Calculated properties

* KLaZr2O6 (I-42m), -3.6% biaxial strain in the (001) plane, other dimensions held: DFT (r2SCAN) average nearest-neighbor distance 2.153 angstrom, shortest K–neighbor distance in the first coordination shell 2.703 angstrom, longest K–neighbour distance in the first coordination sphere 3.478 angstrom
* ordered Ge0.75Si0.25 (Cm, No. 8), strained +6.75% in shear between [001] and [010]: DFT (PBE) average nearest-neighbor distance 2.419 angstrom, shortest Si–neighbor distance in the first coordination shell 2.369 angstrom, longest Si–neighbour distance in the first coordination sphere 2.479 angstrom
* Cu2TlSe2O10 (C2/m, No. 12), +3% biaxial strain parallel to (001), zero out-of-plane strain: DFT (PBEsol) average nearest-neighbor distance 1.780 angstrom, shortest O–neighbor distance in the first coordination shell 1.624 angstrom, longest O–neighbour distance in the first coordination sphere 1.880 angstrom
* TiSiC2 (P3m1, No. 156), -1.5% biaxial strain parallel to (11-20), zero out-of-plane strain: DFT (PBEsol) average nearest-neighbor distance 1.910 angstrom, shortest Ti–neighbor distance in the first coordination shell 1.952 angstrom, longest Ti–neighbour distance in the first coordination sphere 2.060 angstrom
* ordered GeS0.5Se0.5, 2D sheet: rev-vdW-DF2 average nearest-neighbor distance 2.482 angstrom, distance between the outermost atomic planes 7.813 angstrom, a-axis lattice constant 3.801 angstrom, cell length b 4.347 angstrom, Ge-site bond length averaged over the 3 nearest neighbours 2.533 angstrom
* BaLa2ZrO6 (P2_1/c, No. 14), -3% uniaxial deformation along [010], cell otherwise fixed: DFT (PBEsol) average nearest-neighbor distance 2.190 angstrom, shortest O–neighbor distance in the first coordination shell 2.076 angstrom, longest O–neighbour distance in the first coordination sphere 2.528 angstrom
* TiSn3S5Se3 (P3m1, No. 156), +2.4% uniaxial deformation along [1-100], cell otherwise fixed: PBE+D3(BJ) (remark: doubtful: the cells may differ in a second way, such as a distortion that only some of them made, so their differences needn't come from the stated change) average nearest-neighbor distance 2.575 angstrom
* 2H-CuInO2 (P6_3/mmc, No. 194), +1.6% biaxial strain parallel to (11-20), zero out-of-plane strain: DFT (PBE) average nearest-neighbor distance 1.966 angstrom, shortest O–neighbor distance in the first coordination shell 1.877 angstrom, longest O–neighbour distance in the first coordination sphere 1.877 angstrom